Crystal	Symmetry	System	Functional	Result
TaMo2(101) surface	I4/mmm	-	r²SCAN+rVV10	surface energy 3.84 J/m2
MnGe2Se4(100) surface	Pnma	-	r²SCAN	ionization potential 4.99 eV
NbBe8Sn7As16(102) surface	I-4	-	r²SCAN	surface energy 0.82 J/m2
YbB12(100) surface	Fm-3m	-	r²SCAN+rVV10	surface energy 2.88 J/m2
Pu2Pd2In	P4/mbm	-	r²SCAN	density 11.82 g/cm³; energy above competing phases -26 meV/atom; cohesive energy 4.10 eV/atom; states at Fermi level 1.07 per eV per atom
RaSr3Zr4O12	I4mm	-	G0W0@r²SCAN	calculated band gap by G0W0 5.37 eV
Mg(ClO4)2	P21/c	ion: Ni2+, site: Mg	NEVPT2	energy of Ni²⁺'s ³T2 band 0.77 eV; energy of Ni²⁺'s ³T1(F) band 1.34 eV; energy of Ni²⁺'s ³T1(P) band 3.04 eV
ZrCrSi	Pnma	-	r²SCAN	density 5.77 g/cm³; energy above competing phases 25 meV/atom; cohesive energy 5.25 eV/atom; states at Fermi level 0.58 per eV per atom